Computed values

r2SCAN predicts that rutile TiO2 (#136) has an enthalpy of formation of -3.3 eV per atom. Experiment gives it a formation enthalpy of -944 kJ/mol (rutile, 298 K).
r2SCAN+rVV10 gives SrPdBi2 (#71) an enthalpy of formation of -0.6 eV per atom.